Computed values

At the HSE06+rVV10 on r2SCAN+rVV10 geometries level, single Mo atom on freestanding monolayer 1H-MoTe2 with an O_Te substitutional defect in the upper face (remark: the same calculation in r2SCAN+rVV10 missed its lab check) shows a binding energy (at its deepest site, against the free atom, positive if bound) of 4.50 eV, an energy relative to the free atom (at the transition state for passing through) of -0.44 eV, an energy relative to an adatom on the pristine sheet (at its deepest site) of -3.33 eV and an energy relative to an adatom on the pristine sheet (at the transition state for passing through) of 0.73 eV.
According to rev-vdW-DF2 on r2SCAN+rVV10 geometries, one Na atom on defect-free freestanding single-layer 1T-PtS2 (remark: the same calculation in r2SCAN+rVV10 missed its lab check) has a binding energy (at its deepest site, against the free atom, positive if bound) of 1.69 eV and an energy relative to the free atom (at the transition state for passing through) of 2.92 eV.
According to r2SCAN+rVV10, a single W adatom on suspended single-layer 1H-MoS2 containing one S vacancy in its upper face, at 4% biaxial tension (remark: this method missed its lab check) has a binding energy (at its deepest site, against the free atom, positive if bound) of 5.75 eV, an energy relative to the free atom (at the transition state for passing through) of -3.61 eV, an energy relative to bulk W (at its deepest site) of 2.61 eV, an energy relative to bulk W (at the transition state for passing through) of 4.75 eV, an energy relative to an adatom on the pristine sheet (at its deepest site) of -0.79 eV and an energy relative to an adatom on the pristine sheet (at the transition state for passing through) of 1.34 eV.
At the PBEsol on rescaled r2SCAN geometries level, the Ti-O pair (Ti on Cu's site and interstitial O) in Cu (Fm-3m) (108-site supercell, 1.82 Å apart, sharing 4 host neighbours, O beside 5 Cu) (remark: not checked against measurements) shows a binding energy (positive if they attract) of 1.311 eV.
According to RPBE on rescaled r2SCAN geometries, the Ru-H pair (Ru on Al's site and interstitial H) in Al (Fm-3m) (108-site supercell) (remark: not checked against measurements; takes r2SCAN's k-mesh correction, which is too large for this functional) has a binding energy (of the most stable configuration found, positive if they attract) of 0.055 eV.
At the HSE06+rVV10 on r2SCAN+rVV10 geometries level, h-BN monolayer, free-standing, with a 21.8° tilt grain boundary of 5- and 7-membered rings with like-atom N-N bonds, and one Li atom (remark: the same calculation in r2SCAN+rVV10 missed its lab check) shows a binding energy (at its deepest site, against the free atom, positive if bound) of 0.69 eV, an energy relative to the free atom (at the transition state for passing through) of 1.54 eV, an energy relative to an adatom on the pristine sheet (at its deepest site) of -0.56 eV and an energy relative to an adatom on the pristine sheet (at the transition state for passing through) of 1.68 eV.
At the RPBE on r2SCAN+rVV10 geometries level, single Ir atom on free-standing ML 1H-MoS2 with one empty S column (remark: the same calculation in r2SCAN+rVV10 missed its lab check) shows a binding energy (at its deepest site, against the free atom, positive if bound) of 4.38 eV, an energy relative to the free atom (at the transition state for passing through) of -2.22 eV, an energy relative to an adatom on the pristine sheet (at its deepest site) of -1.93 eV and an energy relative to an adatom on the pristine sheet (at the transition state for passing through) of 0.22 eV.
At the rev-vdW-DF2 on r2SCAN+rVV10 geometries level, one Ca atom on a freestanding ML h-BN membrane with a single N-site vacancy (V_N) (remark: the same calculation in r2SCAN+rVV10 missed its lab check) shows a binding energy (at its deepest site, against the free atom, positive if bound) of 1.38 eV, an energy relative to the free atom (at the transition state for passing through) of 2.28 eV, an energy relative to an adatom on the pristine sheet (at its deepest site) of -1.17 eV and an energy relative to an adatom on the pristine sheet (at the transition state for passing through) of 2.48 eV.
According to rev-vdW-DF2 on r2SCAN+rVV10 geometries, one Ru atom on defect-free freestanding single-layer 1T-SnS2 (remark: the same calculation in r2SCAN+rVV10 missed its lab check; may not be converged) has a binding energy (at its deepest site, against the free atom, positive if bound) of 5.58 eV and an energy relative to the free atom (at the transition state for passing through) of -3.54 eV.
At the HSE06-D3(BJ) on r2SCAN+rVV10 geometries level, one Br atom on free-standing monolayer h-BN with a four-atom hole (one N and its three neighbours) whose 6 rim atoms are replaced by O (remark: barely checked against measurements; a site away from the opening is lower) shows a binding energy (at its deepest site, against the free atom, positive if bound) of 0.26 eV, an energy relative to ½ Br2 (at its deepest site) of 0.89 eV and an energy relative to an adatom on the pristine sheet (at its deepest site) of 0.17 eV.
At the r2SCAN+rVV10 level, one Pd atom on suspended single-layer 1T-PtS2 with a closest-spaced pair of V_S, one per face (remark: this method missed its lab check; the empty opening is metastable) shows a binding energy (at its deepest site, against the free atom, positive if bound) of 4.69 eV, an energy relative to the free atom (at the transition state for passing through) of -2.36 eV, an energy relative to bulk Pd (at its deepest site) of -0.25 eV, an energy relative to bulk Pd (at the transition state for passing through) of 2.08 eV, an energy relative to an adatom on the pristine sheet (at its deepest site) of -1.98 eV and an energy relative to an adatom on the pristine sheet (at the transition state for passing through) of 0.36 eV.
At the RPBE on rev-vdW-DF2 geometries level, isolated Nb atom on a suspended pristine 1H-TaS2 monolayer (remark: the same calculation in r2SCAN+rVV10 missed its lab check) shows a binding energy (at its deepest site, against the free atom, positive if bound) of 5.81 eV and an energy relative to the free atom (at the transition state for passing through) of -2.82 eV.
At the HSE06+rVV10 on r2SCAN+rVV10 geometries level, one Y atom on free-standing graphene with a six-atom hole (one ring) whose 6 rim atoms are replaced by O (remark: the same calculation in r2SCAN+rVV10 missed its lab check) shows a binding energy (at its deepest site, against the free atom, positive if bound) of 2.09 eV and an energy relative to an adatom on the pristine sheet (at its deepest site) of -0.40 eV.
At the HSE06+rVV10 on r2SCAN+rVV10 geometries level, h-BN monolayer, free-standing, with a 21.8° tilt grain boundary of 5- and 7-membered rings with like-atom N-N bonds, and one Na atom (remark: the same calculation in r2SCAN+rVV10 missed its lab check) shows a binding energy (at its deepest site, against the free atom, positive if bound) of 0.16 eV, an energy relative to the free atom (at the transition state for passing through) of 5.58 eV, an energy relative to an adatom on the pristine sheet (at its deepest site) of -0.03 eV and an energy relative to an adatom on the pristine sheet (at the transition state for passing through) of 5.71 eV.
According to RPBE on rev-vdW-DF2 geometries, single Pt atom on freestanding monolayer 1H-TaS2 with a V_Ta defect (remark: the same calculation in r2SCAN+rVV10 missed its lab check) has a binding energy (at its deepest site, against the free atom, positive if bound) of 7.78 eV, an energy relative to the free atom (at the transition state for passing through) of -7.44 eV, an energy relative to an adatom on the pristine sheet (at its deepest site) of -4.70 eV and an energy relative to an adatom on the pristine sheet (at the transition state for passing through) of -4.36 eV.
According to RPBE on r2SCAN+rVV10 geometries, single Cs atom on a freestanding h-BN sheet, one layer thick, with a divacancy (remark: the same calculation in r2SCAN+rVV10 missed its lab check) has a binding energy (at its deepest site, against the free atom, positive if bound) of 3.33 eV, an energy relative to the free atom (at the transition state for passing through) of 2.39 eV, an energy relative to an adatom on the pristine sheet (at its deepest site) of -3.42 eV and an energy relative to an adatom on the pristine sheet (at the transition state for passing through) of 2.30 eV.
According to r2SCAN+rVV10 on rev-vdW-DF2 geometries, single W atom on freestanding monolayer 1H-TaS2 with an O_S substitutional defect in the upper face (remark: this method missed its lab check; noisy, as this method makes the sheet falsely magnetic) has a binding energy (at its deepest site, against the free atom, positive if bound) of 6.71 eV, an energy relative to the free atom (at the transition state for passing through) of -3.49 eV, an energy relative to an adatom on the pristine sheet (at its deepest site) of -1.39 eV and an energy relative to an adatom on the pristine sheet (at the transition state for passing through) of 1.83 eV.
At the HSE06+rVV10 on r2SCAN+rVV10 geometries level, one Na atom on free-standing graphene with a single C vacancy under 2% biaxial tensile strain (remark: the same calculation in r2SCAN+rVV10 missed its lab check) shows a binding energy (at its deepest site, against the free atom, positive if bound) of 2.34 eV.
At the HSE06+rVV10 on r2SCAN+rVV10 geometries level, one Sn atom on free-standing monolayer h-BN with a four-atom hole (one N and its three neighbours) whose 6 rim atoms are replaced by O (remark: the same calculation in r2SCAN+rVV10 missed its lab check) shows a binding energy (at its deepest site, against the free atom, positive if bound) of 0.52 eV, an energy relative to the free atom (at the transition state for passing through) of 0.72 eV, an energy relative to an adatom on the pristine sheet (at its deepest site) of 0.02 eV and an energy relative to an adatom on the pristine sheet (at the transition state for passing through) of 1.26 eV.
At the HSE06+rVV10 on r2SCAN+rVV10 geometries level, h-BN monolayer, free-standing, with a 21.8° tilt grain boundary of 5- and 7-membered rings with like-atom B-B bonds, and one Hf atom (remark: the same calculation in r2SCAN+rVV10 missed its lab check) shows a binding energy (at its deepest site, against the free atom, positive if bound) of 1.77 eV and an energy relative to an adatom on the pristine sheet (at its deepest site) of -1.00 eV.
According to HSE06+rVV10 on r2SCAN+rVV10 geometries, Ag/h-BN (one Ag atom, pristine unsupported monolayer) (remark: the same calculation in r2SCAN+rVV10 missed its lab check) has a binding energy (at its deepest site, against the free atom, positive if bound) of 0.18 eV and an energy relative to the free atom (at the transition state for passing through) of 9.14 eV.
According to RPBE on rev-vdW-DF2 geometries, single Y atom on freestanding monolayer 1H-TaS2 with a V_Ta defect (remark: the same calculation in r2SCAN+rVV10 missed its lab check) has a binding energy (at its deepest site, against the free atom, positive if bound) of 8.95 eV, an energy relative to the free atom (at the transition state for passing through) of -7.35 eV, an energy relative to an adatom on the pristine sheet (at its deepest site) of -3.08 eV and an energy relative to an adatom on the pristine sheet (at the transition state for passing through) of -1.48 eV.
According to rev-vdW-DF2 on r2SCAN+rVV10 geometries, an Ti adatom on free-standing bicrystalline graphene with a pentagon-heptagon tilt boundary, θ = 21.8° (remark: the same calculation in r2SCAN+rVV10 missed its lab check) has a binding energy (at its deepest site, against the free atom, positive if bound) of 2.75 eV, an energy relative to the free atom (at the transition state for passing through) of 1.37 eV, an energy relative to an adatom on the pristine sheet (at its deepest site) of -0.99 eV and an energy relative to an adatom on the pristine sheet (at the transition state for passing through) of 3.14 eV.
According to RPBE on r2SCAN+rVV10 geometries, one V atom on free-standing monolayer h-BN with a six-atom hole (one ring) whose 6 rim atoms each carry one H (remark: the same calculation in r2SCAN+rVV10 missed its lab check) has a binding energy (at its deepest site, against the free atom, positive if bound) of 0.30 eV, an energy relative to the free atom (at the transition state for passing through) of 0.22 eV, an energy relative to an adatom on the pristine sheet (at its deepest site) of -0.02 eV and an energy relative to an adatom on the pristine sheet (at the transition state for passing through) of 0.50 eV.